Calculated properties

Ba₂SnTiO₆ in P4/mmm (-3% equibiaxial strain in (001), other strain components zero) was studied in DFT (PBE), where its average in-plane stress (tensile positive) equals -12.65 GPa.